crystal; symmetry; system; theory; remark; result
PH3 adsorbed on the hydroxylated (010) surface of β-Ga2O3 bearing 5.8 terminal OH/nm² and 5.8 bridging OH/nm²; -; molecularly adsorbed at 0.73 per nm²; RPBE-D3//r2SCAN+rVV10; not checked against measurements; adsorption energy, defined as E(adsorbate/surface) − E(surface) − E(free adsorbate) -0.34 eV
amorphous In-Ga-Zn-O (In:Ga:Zn = 2:3:1); -; "Zn atom (with a share of the trapped electrons; neighbours O at 2.01, 2.03 and 2.05 Å; nearest metal In at 2.70 Å; 3.5 Å from the defect) at interstitial H (charge -1; as a hydroxyl; nearest metals Ga at 2.3 Å, Ga at 2.4 Å, Ga at 2.5 Å, In at 2.5 Å and In at 2.8 Å)"; HSE06 on r2SCAN geometries; "such values missed their lab check; a learned potential made the glass; it may ionize in a larger cell; metals trap two of the electrons, and in HSE06 such forms are almost never as stable as charge +1"; "⁶⁷Zn quadrupolar coupling constant C_Q 13.2 MHz; electric field gradient asymmetry parameter 0.15"
HCl on fluorinated monoclinic ZrO2(-111) with 18.0 F/nm²; -; molecularly adsorbed at 0.75 per nm²; RPA+rSE@PBEsol//r2SCAN+rVV10; "not checked against measurements; the surface is metastable, as it has a lower form; a bond of the surface opens"; adsorption energy, defined as E(adsorbate/surface) − E(surface) − E(free adsorbate) -0.36 eV
amorphous InGaZnO4 of low density (5.53 g/cm³); -; O atom (bonded to 1 In, 1 Ga and 2 Zn at 1.84 to 2.15 Å), defect-free, quenched sample 3; LAK on r2SCAN geometries; "such values missed their lab check; a learned potential made the glass; the sign means little, as η is near 1"; ¹⁷O C_Q 2.55 MHz
V_O in a-In-Ga-O (In:Ga = 1:2); -; number of atoms: 180, sample index: 3; DD-PBE0 + transition-state theory with r2SCAN prefactors; "a learned potential made the glass; not checked against measurements; the highest saddle's energy is only estimated"; "log10(D [cm²/s]) (q = +2, T = 100 °C) -14.9; log10(D [cm²/s]) (q = +2, T = 200 °C) -11.8; log10(D [cm²/s]) (q = +2, T = 300 °C) -9.9; log10(D [cm²/s]) (q = +2, T = 400 °C) -8.7"
the gas-phase reaction Sr(C5Me5)2 + HF → Sr(C5Me5)F + C5Me5H; -; -; ωB97M(2)//PBE0-D3(BJ); "not checked against measurements; the saddle lies below the separated products; the reactants first form a complex; the barrier from the reactants' complex may be much higher"; enthalpy of activation, ΔH‡, at T = 298 K for a single step, with separated reactants as the zero of enthalpy -50.3 kJ/mol
Σ77 (8-23)[11-2] symmetric tilt grain boundary in fcc Al; -; -; r2SCAN; -; r_void,max (void center to nearest nucleus) 2.40 Å
MFM capacitor at V = 0 (film: Pca21 Hf0.5Zr0.5O2 (111), both electrodes: Ru (0001)); -; 6 cation planes thick, ordered alloy, hcp Ru strained to fit the film, abrupt single-domain model, polarization counted from cubic fluorite, with Nb in place of all the outermost cations and 1/2 O added for each outermost cation at its top interface; TASK on r2SCAN+rVV10 geometries; not checked against measurements; polarisation-induced change in mean electron barrier Δφ_n (both interfaces, up state minus down state) 0.23 eV
gaseous ZnEt(OSiH3); -; name: ethyl(siloxo)zinc; PBE0-D3(BJ)//ωB97X-D3(BJ); not checked against measurements; "ionisation energy (vertical) 9.70 eV; AIE 9.29 eV; adiabatic electron affinity 0.17 eV; VDE of the anion 1.17 eV"
gas-phase dissociative ionization e⁻ + 1-C4H8 → C2H5 + C2H3⁺ + 2 e⁻; -; parent molecule: 1-butene; B2GP-PLYP-D3(BJ)//ωB97X-D3(BJ); this method's mean absolute error is over its lab check's limit; thermochemical threshold E_th(0 K) 12.74 eV
surface reaction SiHCl3(a) → SiHCl2(a) + Cl(a) on the Si termination of HfSi(210) (unit cell axes b < c < a); -; -; r2SCAN+rVV10//rev-vdW-DF2; not checked against measurements; ΔE_rxn (species adsorbed separately) -0.88 eV
zincblende SiGe; F-43m, #216; Co_{i}, ordered-alloy cell, N↑ − N↓ equivalent to 2 μB with defect charge +1 and 3 μB with defect charge 0; r2SCAN + one-dimensional multiphonon theory with HSE06 coupling; "other routes probably dominate; such values missed their lab check badly, and real capture can be far faster"; direct multiphonon-emission cross section for conduction-band electron capture at 300 K, q = +1 6.6e-15 cm²
AlH2Br on Al-terminated γ-TiAl(110); -; -; detailed balance with unit sticking on rev-vdW-DF2; "this method missed its lab check on binding energies; a bond is so stretched that an adsorbate may be little more than its pieces"; "common logarithm of the desorption rate coefficient k_des in s⁻¹ at 200 °C -5.1; common logarithm of the desorption rate coefficient k_des in s⁻¹ at 300 °C -1.2; common logarithm of the desorption rate coefficient k_des in s⁻¹ at 400 °C 1.5"
the aqueous cleavage of the Si-O bond of Si(OH)2F-OH by HF; -; 3 further explicit waters, etchant at 1 mol/L, associative path; ωB97M-V/C-PCM//B3LYP-D4; "this method missed its lab check; in ωB97M-V/SMD it lies below a neighboring minimum, so is no barrier from that side"; free energy of the hydrogen-transfer transition state TS2 with respect to the isolated reactants at 25 °C 25.6 kJ/mol
alpha-Al2O3; -; C_{O}, charge -1, spin 1/2, about C2 symmetry, nucleus: O with 4 Al at 1.84 to 1.99 Å, 2.79 Å from the atom with the most spin, mean of 2 alike; DD-PBE0 on HSE06 geometries; -; "isotropic part of the ¹⁷O hyperfine tensor -3.61 MHz; ¹⁷O anisotropic hfi parameter (A∥ − a)/2 -1.75 MHz; oxygen-17 quadrupole coupling constant (QCC) 2.98 MHz; local spin population from Voronoi analysis 0.010 electrons"
clean TiN(100); -; Cl atom (bonded to Ti of the surface) of reacted SiH2Cl2 (split into ClH2Si (on Ti) and Cl (on Ti)), θ = 0.86 nm⁻²; r2SCAN on r2SCAN+rVV10 geometries; other products may be lower; "Cl Bader charge (ground state) -0.69 e; Bader charge of Cl with the core hole (hole charge included) -0.01 e; core-hole-induced increase in the adsorbate's Bader electron count (overestimates CT) 0.42"
Mo(110), with half a layer of O in threefold hollows (2×1); -; "surface Mo atom (bonded to O and 10 Mo, and to Zn of the adsorbate; 1.2 Å below the adsorbate-free surface's top heavy atom; one of 2 alike) beside reacted ZnEt2 (split into C2H5Zn (on Mo) and C2H5 (on Mo)), coverage 0.89 per nm²"; r2SCAN+rVV10; other products may be lower; "Mo–O bond length 2.06 Å; shortest Mo–Mo bond 2.61 Å; longest Mo–Mo bond 3.20 Å; Mo–Zn bond length to the adsorbate 2.86 Å"
amorphous In-Ga-Zn oxide (In:Ga:Zn = 5:1:3); -; "O atom (bonded to 3 In and 1 Ga; to 2 In and 1 Ga without the defect; 2.98 Å from the defect) at an O vacancy (charge 0; the missing O was bonded to 3 In and 1 Ga; nearest metals In at 2.0 Å, In at 2.1 Å, In at 2.3 Å, Ga at 2.6 Å and In at 3.5 Å)"; LAK on r2SCAN geometries; "such values missed their lab check; a learned potential made the glass; it may ionize in a larger cell"; ¹⁷O C_Q -2.85 MHz
diamond cubic Si; Fd-3m, #227; Sb_{Si}-Si_{i} complex, charge 0, spin 1/2, about Cs symmetry, nucleus: Si with 4 Si at 2.32 to 2.37 Å, 5.08 Å from the atom with the most spin, mean of 2 alike; DD-PBE0 on HSE06 geometries; -; local spin population from Voronoi analysis 0.028 electrons
V_O in a-In-Ga-O (In:Ga = 2:1); -; number of atoms: 180, sample index: 8; DD-PBE0; "a learned potential made the glass; not checked against measurements"; energy of the conduction band minimum relative to the (+2/0) transition level, between each charge state's most favourable site -0.29 eV
amorphous In-Ga-Zn-O (In:Ga:Zn = 2:1:2); -; "O atom (of a hydroxyl; neighbours Ga at 1.91 Å (which has 4 O), Zn at 2.08 Å (5 O), In at 2.57 Å (6 O); H at 0.997 Å; 1.0 Å from the defect) at interstitial H (charge +1; as a hydroxyl; nearest metals Ga at 2.3 Å, Ga at 2.5 Å, Zn at 2.7 Å, Ga at 3.3 Å and In at 3.3 Å), broadening of 1 eV, energy axis shifted so the ZnO peak matches experiment"; LAK with a full core hole on r2SCAN geometries; "such values missed their lab check; a learned potential made the glass; includes a lasting rearrangement of the glass"; "O K-edge XANES onset energy at σ = 0.25 Mb 533.92 eV; centroid energy of the O K-edge absorption spectrum between 528 and 548 eV 539.65 eV; energy of the 1st of 2 peaks in the oxygen K-edge X-ray absorption spectrum 538.7 eV; O K-edge NEXAFS peak energy (2nd peak out of 2) 544.0 eV"
O vacancy with added 2 H near the interface of amorphous SiO2 on amorphous InGaZnO4 (model 2); -; in the amorphous SiO2, 5.7 Å away from interface 1; HSE06; "one site in one model; the passivant doesn't stay bonded at the defect; includes a wider rearrangement of the stack; its depth differs with its charge; this method missed its lab check"; defect level (+4/0) above E_V of a-InGaZnO4 1.64 eV
zinc-blende InAs; F-43m; Se on As's site, charge +1, no free-carrier scattering, 1e20 defects/cm³; HSE06 (partly with r2SCAN force constants) + T-matrix and Boltzmann transport; "the same calculation in r2SCAN missed its lab check on dopants that give free carriers; the defect's scattering is probably a little low"; lattice thermal conductivity at 300 K with defect scattering from force-constant changes only 23.6 W/mK
gas-phase dissociation SnCl3(StBu)⁺ → SnCl3 + StBu⁺ (rearranged); -; -; ωB97M-V//ωB97X-D3(BJ); not checked against measurements; 0 K dissociation energy 0.05 eV